Computed values

DFT (PBEsol) gives a single Cu adatom on bare anatase TiO2(101) (remark: the same calculation in r2SCAN+rVV10 missed its lab check on metal adatoms) an atomic adsorption energy with respect to the isolated atom (negative means binding) of -2.548 eV.
DFT (r2SCAN) predicts that an O atom (bonded to 2 In and 1 Ga; 2.37 Å from the defect) at interstitial H (charge -1; as H on metal; nearest metals Ga at 1.7 Å, In at 2.0 Å, Ga at 2.6 Å, In at 3.6 Å and Ga at 3.7 Å) in amorphous In-Ga mixed oxide with a molar In-to-Ga ratio of 3:1 (remark: such values missed their lab check; a learned potential made the glass; usually not the lowest form at this charge) has a ¹⁷O QCC (C_Q) of 5.84 MHz and an asymmetry parameter η of the electric field gradient tensor of 0.42.
rev-vdW-DF2 predicts that the bond-breaking step CH₃OH* → CH₃O* + hydrogen adatom on ruthenium (0001) with a preadsorbed CH₂CHCHCH₂ density of 2.0 nm⁻² (A = 1.02 nm²) (remark: this method missed its lab check on clean surfaces' barriers; it binds differently on the clean surface) has an ETS(covered) − ETS(clean), both relative to the gas phase of -0.02 eV.
B3LYP-D4/C-PCM gives the oxidation of the Si–H bond of Si(OH)₃-H in aqueous H₂O₂/HF solution (3 extra waters included explicitly, relative to the preassociated etchant at 1 M, multistep oxidation path) (remark: this method missed its lab check) a free-energy increase ΔG at 25 °C between the two states identified by ωB97M-V as setting the barrier of 95.3 kJ/mol.
rev-vdW-DF2 gives the reaction Rh(C2H4)2(acac)* → Rh(CH3C(O)CHC(CH2)O)(C2H4)2* + H* on Rh(211) precovered with 5.6 CH3 per nm² (1.78 nm² cell, acac: acetylacetonate) (remark: this method missed its lab check on clean surfaces' barriers) an Ea from the adsorbed reactant of 0.65 eV and an ETS relative to the gas-phase reactant of -0.30 eV.
HISS + transition-state theory with r²SCAN prefactors predicts that H_O in a-InGaO (In:Ga = 2:1) (averaged over sites) (remark: a learned potential made the glass; not checked against measurements; in r2SCAN it would probably ionise first at some sites) has a log10 of the hop rate (s⁻¹) for the lowest-barrier H jump between metal atoms, charge state +1, 100 °C of -10.4, a log10 of the hop rate (s⁻¹) for the lowest-barrier H jump between metal atoms, charge state +1, 250 °C of -3.6 and a log10 of the hop rate (s⁻¹) for the lowest-barrier H jump between metal atoms, charge state +1, 400 °C of 0.1.
r²SCAN+rVV10 predicts that a surface Si atom (bonded to 2 Si and 4 Ti, and to Si of the adsorbate; 0.1 Å above the adsorbate-free surface's top heavy atom) beside intact adsorbed Si(OEt)4 on clean C54 TiSi₂(001) surface (coverage = 0.64/nm2) (remark: the thin slab distorts; the surface is metastable, as it has a lower form) has a shortest Si-Si bond distance of 2.57 Å, a Si-Si bond length (max) of 2.61 Å, a d_min(Si–Ti) of 2.64 Å, a maximum Si–Ti bond length of 2.80 Å and a Si–Si(adsorbate) bond length of 2.44 Å.
rev-vdW-DF2 predicts that NH₃* + O* → NH₂* + OH* over the Mo/Si-terminated (110) face of tetragonal MoSi₂ (remark: not checked against measurements) has a reaction energy with each species adsorbed separately of 0.46 eV.
r²SCAN-D4//ωB97X-D3(BJ) predicts that the metathesis reaction MoO₂(CH₃)Br + Al(CH₃)₃ → MoO₂(CH₃)₂ + Al(CH₃)₂Br in the gas phase (remark: not checked against measurements) has a ΔrH(298 K) of -25.3 kJ/mol.
hybrid DFT (HSE06) gives a near-interface N vacancy complexed with 2 H atoms at Al₂O₃/GaN(0001) (distance from interface 2 6.2 Å, within GaN, (000-1) N-face in contact with Al₂O₃) (remark: one site in one model; the passivant doesn't stay bonded at the defect) a net spin moment of the cell at charge +3 of 0.00 μB.
ωB97M-V/SMD//B3LYP-D4 predicts that the second intermediate in the cleavage of the Si–N bond of the SiBN cluster model SiF₃-NHBH₂ by HF₂⁻ in aqueous solution (3 further explicit waters, etchant at 1 mol/L, associative path; at this point: adduct) has a Si(central)–N(leaving) Wiberg index of 0.40, an IAO charge on the central Si atom of 2.08 e and an IAO partial charge of the leaving nitrogen atom of -0.86 e.
PBEsol on r²SCAN geometries gives interstitial H (3.2 Å into the electrode from the electrode's outer plane; nearest its centre are H at 0.0 Å, Ti at 1.8 Å and Ti at 1.8 Å) in a stack of TiN(001)/a-HfO₂/TiN(001) stack (remark: atoms' shifts narrowly missed their lab check; one small model of the interface; the stack has a lower, rebuilt form) a mean defect-induced chemical shift of the titanium 2p binding energy (initial state, 4 atoms at 1.8 Å from the defect centre) of -0.02 eV, a mean defect-induced chemical shift of the nitrogen 1s binding energy (initial state, 4 atoms at 2.0 Å from the defect centre) of -0.03 eV and a mean defect-induced chemical shift of the nitrogen 1s binding energy (initial state, 8 atoms at 3.5 Å from the defect centre) of -0.03 eV.
HSE06-D3(BJ)//r²SCAN+rVV10 gives the etch step CHF3(g) → CHF (on 1 N) + 2 F (each on 1 Si), with the surface's Si-N parted, and Si-N and Si-N formed (CHF3 breaking its C-F bond) on bare β-Si3N4(0001) (1.50 nm² cell) (remark: not checked against measurements; the surface is metastable, as it has a lower form) a kinetic barrier from the starting point of the reaction pathway of 0.25 eV, a transition-state energy minus the sum of the isolated reactant energies of -0.52 eV and a reverse barrier of 4.90 eV.
r²SCAN+rVV10 predicts that hexagonal carbon (C) [P6₃/mmc, No. 194] (graphitic phase, sheared on the (10-10) plane in the [-12-10] direction, remaining stresses zero) (remark: past the first instability in r2SCAN+rVV10) has a volumetric strain at a shear strain of 35% of 1.5 % and a volumetric strain at a shear strain of 38.5% of 2.3 %.
LAK with a full core hole on r²SCAN geometries gives an O atom (neighbours In at 2.05 Å (which has 5 O), In at 2.09 Å (6 O), In at 2.10 Å (4 O); 2.18 Å from the defect) at an O vacancy (charge +2; the missing O was bonded to 4 In; nearest metals In at 2.2 Å, In at 2.4 Å, In at 2.7 Å, In at 2.8 Å and In at 3.5 Å) in In-Ga-Zn oxide (amorphous, 10:1:1 metal atomic ratio) (1 eV smearing, energy calibration from the experimental ZnO peak position) (remark: not checked against measurements; a learned potential made the glass) an O K-edge XANES peak height (absolute cross section, peak 1 of 5) of 0.94 Mb, an oxygen K-edge photoabsorption cross section at peak 2 of 5 of 0.51 Mb, an O K-edge XANES peak cross-section (peak 3 of 5) of 0.61 Mb, a maximum cross-section of the 4th of 5 peaks in the O K-edge absorption spectrum of 0.51 Mb and a maximum cross-section of the 5th of 5 peaks in the O K-edge absorption spectrum of 0.49 Mb.
hybrid DFT (HSE06) gives an Al–P defect pair (Al_Si–P_Si) in zircon-type hafnium silicate (charge +1, spin 1/2, about Cs symmetry, nucleus: O with 1 Al at 1.81 Å and 2 Hf at 2.20 to 2.33 Å, with the most spin) a ¹⁷O A-tensor eigenvalue of smallest magnitude of 76.5 MHz, an intermediate-magnitude principal value of the ¹⁷O hyperfine tensor of 78.5 MHz, a ¹⁷O principal hyperfine coupling constant (largest in magnitude) of -299 MHz and a core-polarization contribution to the ¹⁷O isotropic hyperfine coupling constant of 106 MHz.